We ran DFT-PBEsol on the (11-20) surface of La2RuSi [R3m] (10.4 Å film) and found that its workfunction is 3.2 eV.
When a (100)-oriented tetragonal PdAuAgIn surface [No. 119] (10.4 Å film) is calculated with r2SCAN+SOC, the workfunction is 4.4 eV.
We ran DFT (LDA) on a (110)-oriented monoclinic Sc8C2O surface [No. 12] (11.2 Å film) and found that its workfunction is 3.1 eV.
We ran DFT-r2SCAN on a (11-20)-oriented monoclinic HgP2 surface [No. 8] (6.7 Å film) and found that its workfunction is 4.8 eV.